We ran PBEsol on r2SCAN geometries on amorphous ZrB2 with one Zr atom replaced by Au (site-averaged) (remark: not checked against measurements; a learned potential made the glass; some hops differ from the host atom's; sites were chosen for an easy hop of the host's atom) and found that its binding energy to a neighbouring Zr vacancy (positive if they attract) is 0.47 eV.